## Ag3Sn (No. 139), (100) face, 6.3 Å thick layer
r²SCAN+D3(BJ)-ATM results
surface formation energy: 1.02 J m⁻²